{"compound": "reaction AlH3(N(CH3)3)* → AlH3* + N(CH3)3* on Ir(111) precovered with 11.6 Al per nm²", "system": "periodic surface cell of 1.03 square nanometres", "method": "optB88-vdW//rev-vdW-DF2", "remark": "the same calculation in rev-vdW-DF2 missed its lab check on clean surfaces' barriers; the barrier may be too high, as the path starts above the reactants' lowest state; the saddle has no imaginary mode on a rigid slab; the search may have missed a lower arrangement of the layer", "energy of the transition state relative to the gas-phase reactant [eV]": -0.96}
{"compound": "wurtzite BeO", "space_group": "P63mc", "system": "Cl on O's site, charge +1, no free-carrier scattering, 1e20 defects/cm³", "method": "HSE06 (partly with r²SCAN force constants) + T-matrix and Boltzmann transport", "remark": "the same calculation in r2SCAN missed its lab check on dopants that give free carriers; the defect's scattering is probably a little low", "mean phonon-defect scattering rate (3 THz) [ns⁻¹]": 0.47, "mean phonon-defect scattering rate (4 THz) [ns⁻¹]": 1.9, "mean phonon-defect scattering rate (6 THz) [ns⁻¹]": 24, "mean phonon-defect scattering rate (8 THz) [ns⁻¹]": 170, "mean phonon-defect scattering rate (12 THz) [ns⁻¹]": 86, "mean phonon-defect scattering rate (16 THz) [ns⁻¹]": 99}
{"compound": "clean Al(111) surface after uptake of 3.6 I atoms/nm²", "system": "removal of one surface atom as AlI(g), in-plane supercell area: 0.83 nm2", "method": "RPBE//r²SCAN+rVV10", "remark": "not checked against measurements; an upper bound", "removal energy (at the easiest site found, with any ligands taken from the surface) [eV]": 1.90}
{"compound": "SiCl2 adsorption complex on OH-covered amorphous HfO2, with 6.7 OH groups/nm²", "system": "molecular adsorption, coverage 0.84 nm⁻²", "method": "r²SCAN+rVV10", "remark": "one small patch, and a learned potential made the glass; a bond of the surface opens", "net Bader charge on the adsorbate [e]": 0.15, "vacuum level shift on adsorption [eV]": 1.16}
{"compound": "the aqueous cleavage of the Si-N bond of Si(NH2)3-N(SiH3)2 (a cluster model of silicon nitride) by H2SO4", "system": "3 further explicit waters, etchant at 1 mol/L, its parts already together, associative path", "method": "r²SCAN-D4/SMD//B3LYP-D4", "remark": "this method missed its lab check", "Gibbs energy of the reactant complex relative to the separated reactants (25 °C) [kJ/mol]": -33.9, "Gibbs energy of the first transition state relative to the separated reactants (Si-O forms, 25 °C) [kJ/mol]": -15.3, "Gibbs energy of the first intermediate relative to the separated reactants (adduct, 25 °C) [kJ/mol]": -46.3, "Gibbs energy of the second intermediate relative to the separated reactants (adduct, 25 °C) [kJ/mol]": -94.2, "Gibbs energy of the third transition state relative to the separated reactants (H transfer, 25 °C) [kJ/mol]": -98.0, "Gibbs energy of the third intermediate relative to the separated reactants (adduct, 25 °C) [kJ/mol]": -94.4}
{"compound": "methylated a-SiO2 (SiOCH model) with 2.8 Si-CH3 and 1.4 OH per nm²", "system": "reaction O-H* + Ru(cymene)(chd) → O-Ru(cymene)(chd·H)* (Ru(cymene)(chd) = (1,3-cyclohexadiene)(p-cymene)ruthenium) at a full inhibitor layer of (dimethylamino)trimethylsilane (bound by SiMe3(NMe2) + H* → SiC3H9* + C2H7N; 0.7 per nm²), 1.45 nm² periodic slab model", "method": "optB88-vdW//r²SCAN+rVV10", "remark": "not checked against measurements; one patch of a glass that a learned potential made; the slab may have a lower form", "reaction energy (from the separated reactants to the adsorbed products) [eV]": -0.85}
{"compound": "amorphous In2O3", "system": "O atom (bonded to 3 In; 3.18 Å from the defect) at an O vacancy holding two H (charge +2; as one H on metal and a hydroxyl; the missing O was bonded to 4 In; nearest metals In at 1.9 Å, In at 2.2 Å, In at 2.3 Å, In at 2.5 Å and In at 3.7 Å)", "method": "HSE06 on r²SCAN geometries", "remark": "such values missed their lab check; a learned potential made the glass", "quadrupole coupling C_Q of ¹⁷O [MHz]": 5.29}
{"compound": "gaseous WF6(SMe2)⁻", "system": "doublet, in loosely held pieces, anion of: (dimethyl sulfide)hexafluorotungsten", "method": "ωB97X-D3(BJ)", "shortest W-F distance [Å]": 1.870, "W-S distance [Å]": 5.188}
{"compound": "electron-induced loss of a singly charged hydrogen cation from gas-phase SiH2FBr leaving neutral SiHFBr and 2 free electrons", "method": "CCSD(T)//ωB97X-D3(BJ)", "remark": "not checked against measurements", "thermochemical threshold energy at 0 K [eV]": 17.57}
{"compound": "gaseous SbO2(OH)⁺", "system": "doublet, cation of: hydroxodioxoantimony", "method": "ωB97X-D3(BJ)", "zero-point energy [eV]": 0.488, "lowest harmonic wavenumber [cm-1]": 147, "highest harmonic wavenumber [cm-1]": 3735}
{"compound": "adsorbate-free Cu(111)", "system": "C atom (bonded to O and 2 C) of intact adsorbed acetone, coverage = 1.14/nm2", "method": "r²SCAN on r²SCAN+rVV10 geometries", "Bader charge of C (ground state) [e]": 0.93, "Bader charge of C (with the core hole, counting its charge) [e]": -0.21, "adsorbate's gain of Bader electrons with the core hole (which overstates the charge transfer)": 1.07}
{"compound": "amorphous InGaZnO_x (In/Ga/Zn molar ratio 2/1/1)", "system": "O atom (bonded to 2 In and 1 Zn; to 3 In and 1 Zn without the defect; 3.14 Å from the defect) at an O vacancy (charge 0; the missing O was bonded to 3 In and 1 Zn; nearest metals Zn at 1.8 Å, In at 1.9 Å, In at 2.1 Å, In at 2.2 Å and In at 3.6 Å)", "method": "HSE06 on r²SCAN geometries", "remark": "such values missed their lab check; a learned potential made the glass; includes a lasting rearrangement of the glass", "quadrupole coupling C_Q of ¹⁷O [MHz]": 4.82}
{"compound": "amorphous InGaZnO_x (In/Ga/Zn molar ratio 4/1/1)", "system": "In atom (bonded to 4 O; to 5 O without the defect; 2.16 Å from the defect) at an O vacancy (charge +2; the missing O was bonded to 4 In; nearest metals In at 2.2 Å, In at 2.2 Å, In at 2.7 Å, In at 3.4 Å and In at 3.7 Å)", "method": "HSE06 on r²SCAN geometries", "remark": "such values missed their lab check, which had only other elements; a learned potential made the glass; includes a lasting rearrangement of the glass", "quadrupole coupling C_Q of ¹¹⁵In [MHz]": 203}
{"compound": "cubic BAs", "space_group": "F-43m", "system": "interstitial Li, charge +1, no free-carrier scattering, 1e20 defects/cm³", "method": "HSE06 (partly with r²SCAN force constants) + T-matrix and Boltzmann transport", "remark": "the same calculation in r2SCAN missed its lab check on dopants that give free carriers", "mean phonon-defect scattering rate (1.5 THz) [ns⁻¹]": 0.028, "mean phonon-defect scattering rate (2 THz) [ns⁻¹]": 0.096, "mean phonon-defect scattering rate (3 THz) [ns⁻¹]": 0.65, "mean phonon-defect scattering rate (4 THz) [ns⁻¹]": 4.2, "mean phonon-defect scattering rate (6 THz) [ns⁻¹]": 32, "mean phonon-defect scattering rate (8 THz) [ns⁻¹]": 32}
{"compound": "the gas-phase reaction AlH2I → AlH + HI", "method": "ωB97M(2)//PBE0-D3(BJ)", "remark": "not checked against measurements", "reaction enthalpy at 298 K [kJ/mol]": 260.9}
{"compound": "ZnInGaO4", "space_group": "R3m, #160", "system": "Sr-for-Ga substitution (Sr_{Ga})", "method": "HSE06", "remark": "not checked against measurements", "emission width at 300 K (electron capture at charge 0) [eV]": 0.58}
{"compound": "gas-phase dissociative ionization e⁻ + MgMe2 → MgMe⁺ + CH3 + 2 e⁻", "method": "CCSD(T)//ωB97X-D3(BJ)", "remark": "not checked against measurements", "thermochemical threshold energy at 0 K [eV]": 9.33}
{"compound": "step Al(Me-amd)Cl2_ads → Al(Me-amd)Cl_ads + Cl_ads over Al/Co-terminated CoAl(110)", "system": "Me-amd: N,N'-dimethylacetamidinate", "method": "harmonic transition-state theory on r²SCAN+rVV10//rev-vdW-DF2", "remark": "the same calculation in rev-vdW-DF2 missed its lab check on barriers; close to its periodic image, so may depend on the cell's size; the slab's lower magnetic state isn't used", "log10 of the forward rate constant in s⁻¹ (200 °C)": 10.4, "log10 of the forward rate constant in s⁻¹ (300 °C)": 10.8, "log10 of the forward rate constant in s⁻¹ (400 °C)": 11.1, "log10 of the backward rate constant in s⁻¹ (300 °C, per site at unit coverages)": 6.9, "log10 of the reaction probability per collision from the gas (300 °C)": 0.0}
{"compound": "gas-phase dissociative electron attachment e⁻ + InH(OMe)2 → In(OMe)2 + H⁻", "method": "PBE0-D3(BJ)//ωB97X-D3(BJ)", "remark": "not checked against measurements", "thermochemical threshold energy at 0 K [eV]": 2.12}
{"compound": "Si(110) covered with hydrogen except at the reacting site", "system": "band of the Si-H stretch of SiH3 bonded to Ge (one mode per cell) at the reacting site before the step SiH3* → SiH* + H2(g) (at two bonded surface atoms (Ge-SiH3 and Ge-H)), slab model with a cell area of 1.3 nm²", "method": "r²SCAN+rVV10", "mean length of the stretching bonds [Å]": 1.479, "Cartesian force constant between the bond's two atoms (along the bond) [eV/Å²]": 17.1}
{"compound": "Ge_Se in free-standing puckered monolayer GeSe", "method": "rev-vdW-DF2", "remark": "the same atoms are lower as another defect; such values missed their lab check", "transition level above valence band (0/-1) [eV]": 0.72, "transition level below conduction band (0/-1) [eV]": 0.47, "transition level relative to the vacuum level (0/-1) [eV]": -3.99}
{"compound": "isolated TiO2(101) slab of 4 cation layers cleaved from bulk anatase (I41/amd)", "system": "(2×1) surface cell of 39 Å², 2 HF adsorbed per side", "method": "PBEsol on r²SCAN+rVV10 geometries", "remark": "not checked against measurements; these methods wrongly put other TiO2 phases below rutile", "energy relative to the bulk rutile (P42/mnm) phase and free HF at 0 K [meV per cation]": -188.9, "energy of the crystal that it was cut from relative to the bulk rutile (P42/mnm) phase [meV per cation]": -63.4}
{"compound": "antipolar Pbca ZrO2 co-doped with 3.12% Al and 3.12% Gd on the cation sublattice and charge-compensated by 1.56% vacancies on the O sublattice", "system": "zero pressure, one Zr30AlGdO63 SQS", "method": "r2SCAN", "remark": "not checked against measurements", "shortest edge of the pseudocubic cell [Å]": 5.053, "middle edge of the pseudocubic cell [Å]": 5.108, "longest edge of the pseudocubic cell [Å]": 5.263}
{"compound": "polar orthorhombic Hf0.5Zr0.5O2 doped with 6.25% Al (cation-site basis) with both compensating (1.56%) and uncompensated (1.56%) vacancies on the O sites", "system": "zero pressure, one Hf15Zr15Al2O62 SQS", "method": "r²SCAN+rVV10", "volume per cation site [Å³]": 33.03, "mean polar displacement of the anions from their fluorite sites [Å]": 0.254}
{"compound": "Cl-doped In2O3 (Ia-3, 9.5×10²⁰ cm⁻³, 2.08% of O sites substituted)", "system": "periodic dopants in charge state q = 0, undoped lattice parameters from r2SCAN, w/o SOC", "method": "TASK on r²SCAN geometries", "remark": "the same calculation in HSE06 missed its lab check", "calculated change in the band gap on doping (between the host-like band edges) [eV]": -0.024}
{"compound": "rutile SnO2", "space_group": "P42/mnm, #136", "system": "vacant Sn site (Va_{Sn}), charge state -4", "method": "r2SCAN", "remark": "such values missed their lab check", "initial-state O 1s binding-energy shift from the perfect crystal (mean over 2 atoms 2.1 Å from the defect's centre) [eV]": -2.66, "initial-state O 1s binding-energy shift from the perfect crystal (mean over 4 atoms 2.2 Å from the defect's centre) [eV]": -3.00}
{"compound": "nonpolar o-phase (Pbcn) Hf0.5Zr0.5O2 (001) film with 6 layers of metal ions and vacuum on both sides", "system": "bare slab with cations ordered in alternating Hf and Zr planes, Miller indices for a 5.0 × 5.7 × 5.2 Å cell", "method": "one-shot HSE06 on r²SCAN+rVV10 orbitals and geometries", "remark": "this method missed its lab check; the k-mesh can miss a band edge", "ionisation energy (from the bulk band edge, mean of both faces) [eV]": 8.25}
{"compound": "CaAuBi", "space_group": "P63mc, #186", "system": "crystal structure from r2SCAN", "method": "PBEsol + Boltzmann transport with a constant mean free path", "remark": "not checked against measurements; without dispersion, so weakly bound layers or chains may lie too far apart", "transverse orbital magnetoresistance Δρ/ρ (averaged over three axes, with field times mean free path at 100 T nm) [%]": 6.5, "transverse orbital magnetoresistance Δρ/ρ (averaged over three axes, with field times mean free path at 1000 T nm) [%]": 170, "longitudinal orbital magnetoresistance Δρ/ρ (averaged over three axes, with field times mean free path at 100 T nm) [%]": 2.5, "longitudinal orbital magnetoresistance Δρ/ρ (averaged over three axes, with field times mean free path at 1000 T nm) [%]": 26}
{"compound": "zincblende SiGe", "system": "Si interstitial (Si_{i}), ordered-alloy cell, N↑ − N↓ equivalent to 1 μB with defect charge +1 and 0 μB with defect charge 0", "method": "DD-r²SCAN", "remark": "one charge is never the lowest (negative U); one vibration describes it poorly; such values missed their lab check", "Huang Rhys factor (charge +1, from the geometry of charge 0)": 28, "effective phonon energy (charge +1, along the +1/0 configuration coordinate) [meV]": 10, "Huang Rhys factor (charge 0, from the geometry of charge +1)": 27, "effective phonon energy (charge 0, along the +1/0 configuration coordinate) [meV]": 15, "emission width at 0 K (electron capture at charge +1) [eV]": 0.12}
{"compound": "the gas-phase protolysis Rh(CH2CHCH2)3 + HI → Rh(CH2CHCH2)2I + CH3CHCH2", "method": "r²SCAN-D4//ωB97X-D3(BJ)", "remark": "the same calculation in ωB97M-V missed its lab check on activation energies", "activation enthalpy at 298 K (from separated reactants, singlet path) [kJ/mol]": 7.6}
{"compound": "Mg2Cu3Si", "space_group": "P63/mmc", "method": "r2SCAN", "remark": "not checked against measurements", "electron-phonon coupling constant λ": 0.198, "transport electron-phonon coupling constant λ_tr (along a)": 0.197, "transport electron-phonon coupling constant λ_tr (along c)": 0.185, "logarithmic average phonon energy ω_log [meV]": 23.6}
{"compound": "bare Ru(0001)", "system": "reaction C4H10O3P* + H2O → BuPO3H2 + OH* at a full inhibitor layer of butylphosphonic acid (bound by BuPO3H2 → PC4H10O3* + ½ H2; 5.7 per nm²), 1.57 nm² cell, gas at 10 Pa", "method": "transition-state theory on optB88-vdW//r²SCAN+rVV10", "remark": "r2SCAN+rVV10 missed its lab check on layers' densities and losses; a higher saddle may lie on the way; a lower path may exist; includes a rearrangement of the surface; other bonds change too", "log10 of the net rate per site in s⁻¹, ignoring competing reactions (150 °C)": -14.1, "log10 of the net rate per site in s⁻¹, ignoring competing reactions (250 °C)": -11.4, "log10 of the net rate per site in s⁻¹, ignoring competing reactions (350 °C)": -9.5, "log10 of the net rate per site in s⁻¹, ignoring competing reactions (450 °C)": -8.2}